{"formula": "Na3LaOs2Si2O12", "sg": "Pn-3", "xc": "r2SCAN", "gain of a non-collinear order over the lowest collinear one [meV per magnetic atom]": 3.1, "gain of a non-collinear order with the crystal held [meV per magnetic atom]": 0.0, "gain of the lowest order found, collinear or not, over the try's own [meV per magnetic atom]": 3.1, "angle between the nearest spins that lie on no one line [°]": 122, "net moment per magnetic atom with spins free to turn [μB]": 0.00, "magnetisation with spins free to turn [T]": 0.00}
{"formula": "spinel Ni2GeO4", "xc": "r²SCAN+U", "gain of a non-collinear order over the lowest collinear one [meV per magnetic atom]": 0.6, "gain of a non-collinear order with the crystal held [meV per magnetic atom]": 0.6, "gain of a non-coplanar order over the lowest flat or collinear one [meV per magnetic atom]": 0.0, "gain of the lowest order found, collinear or not, over the try's own [meV per magnetic atom]": 1.2, "angle between the nearest spins that lie on no one line [°]": 45, "net moment per magnetic atom with spins free to turn [μB]": 0.00}
{"formula": "Cu3MgGe2O8", "sg": "P43212, #96", "xc": "r²SCAN+U", "gain of a non-collinear order over the lowest collinear one [meV per magnetic atom]": 0.0, "gain of a non-collinear order with the crystal held [meV per magnetic atom]": 0.0, "gain of a non-coplanar order over the lowest flat or collinear one [meV per magnetic atom]": 0.0, "gain of the lowest order found, collinear or not, over the try's own [meV per magnetic atom]": 2.7, "net moment per magnetic atom with spins free to turn [μB]": 0.33, "magnetisation with spins free to turn [T]": 0.08}
{"formula": "Ba2Fe2O5", "sg": "Ama2, #40", "xc": "r2SCAN", "gain of a non-collinear order over the lowest collinear one [meV per magnetic atom]": 0.0, "gain of a non-collinear order with the crystal held [meV per magnetic atom]": 0.0, "gain of a non-coplanar order over the lowest flat or collinear one [meV per magnetic atom]": 0.0, "gain of the lowest order found, collinear or not, over the try's own [meV per magnetic atom]": 0.0, "net moment per magnetic atom with spins free to turn [μB]": 0.00, "magnetisation with spins free to turn [T]": 0.00}
{"formula": "CaMn2Si2", "sg": "I4/mmm, #139", "xc": "r2SCAN", "gain of a non-collinear order over the lowest collinear one [meV per magnetic atom]": 0.0, "gain of a non-collinear order with the crystal held [meV per magnetic atom]": 0.0, "gain of a non-coplanar order over the lowest flat or collinear one [meV per magnetic atom]": 0.0, "gain of the lowest order found, collinear or not, over the try's own [meV per magnetic atom]": 0.0, "net moment per magnetic atom with spins free to turn [μB]": 0.00, "magnetisation with spins free to turn [T]": 0.00}
{"formula": "MnIrSi", "sg": "Pnma, #62", "xc": "LDA", "gain of a non-collinear order over the lowest collinear one [meV per magnetic atom]": 0.0, "gain of a non-collinear order with the crystal held [meV per magnetic atom]": 0.0, "gain of a non-coplanar order over the lowest flat or collinear one [meV per magnetic atom]": 0.0, "gain of the lowest order found, collinear or not, over the try's own [meV per magnetic atom]": 0.0, "net moment per magnetic atom with spins free to turn [μB]": 0.00, "magnetisation with spins free to turn [T]": 0.00}
{"formula": "Mo2O5", "sg": "Cccm, #66", "xc": "r²SCAN+U", "gain of a non-collinear order over the lowest collinear one [meV per magnetic atom]": 0.0, "gain of a non-collinear order with the crystal held [meV per magnetic atom]": 0.0, "gain of a non-coplanar order over the lowest flat or collinear one [meV per magnetic atom]": 0.0, "gain of the lowest order found, collinear or not, over the try's own [meV per magnetic atom]": 0.0, "net moment per magnetic atom with spins free to turn [μB]": 0.00, "magnetisation with spins free to turn [T]": 0.00}
{"formula": "alpha-MnO2", "xc": "r²SCAN+U", "gain of a non-collinear order over the lowest collinear one [meV per magnetic atom]": 0.0, "gain of a non-collinear order with the crystal held [meV per magnetic atom]": 0.0, "gain of a non-coplanar order over the lowest flat or collinear one [meV per magnetic atom]": 0.0, "gain of the lowest order found, collinear or not, over the try's own [meV per magnetic atom]": 0.0, "net moment per magnetic atom with spins free to turn [μB]": 0.00, "magnetisation with spins free to turn [T]": 0.00}
{"formula": "Mn3P", "sg": "Pm-3m, #221", "xc": "r2SCAN", "gain of a non-collinear order over the lowest collinear one [meV per magnetic atom]": 109.2, "gain of a non-collinear order with the crystal held [meV per magnetic atom]": 112.9, "gain of a non-coplanar order over the lowest flat or collinear one [meV per magnetic atom]": 0.0, "gain of the lowest order found, collinear or not, over the try's own [meV per magnetic atom]": 109.2, "lead of the lowest order, collinear or not, over parallel spins [meV per magnetic atom]": 182}
{"formula": "Mn3C6N8S3", "sg": "P-6, #174", "xc": "r²SCAN+U+rVV10", "gain of a non-collinear order over the lowest collinear one [meV per magnetic atom]": 7.5, "gain of a non-collinear order with the crystal held [meV per magnetic atom]": 7.9, "gain of a non-coplanar order over the lowest flat or collinear one [meV per magnetic atom]": 0.0, "gain of the lowest order found, collinear or not, over the try's own [meV per magnetic atom]": 7.5, "angle between the nearest spins that lie on no one line [°]": 120, "net moment per magnetic atom with spins free to turn [μB]": 0.00}
{"formula": "Cu8W3MoTc4O24", "sg": "R-3, #148", "xc": "r²SCAN+U", "gain of a non-collinear order over the lowest collinear one [meV per magnetic atom]": 0.0, "gain of a non-collinear order with the crystal held [meV per magnetic atom]": 0.7, "gain of a non-coplanar order over the lowest flat or collinear one [meV per magnetic atom]": 0.0, "gain of the lowest order found, collinear or not, over the try's own [meV per magnetic atom]": 5.5, "net moment per magnetic atom with spins free to turn [μB]": 0.00, "magnetisation with spins free to turn [T]": 0.00}
{"formula": "Fe3GaO6", "sg": "Pna21", "xc": "r²SCAN+U", "gain of a non-collinear order over the lowest collinear one [meV per magnetic atom]": 5.8, "gain of a non-collinear order with the crystal held [meV per magnetic atom]": 6.9, "gain of a non-coplanar order over the lowest flat or collinear one [meV per magnetic atom]": 0.0, "gain of the lowest order found, collinear or not, over the try's own [meV per magnetic atom]": 13.0, "angle between the nearest spins that lie on no one line [°]": 142, "net moment per magnetic atom with spins free to turn [μB]": 0.50}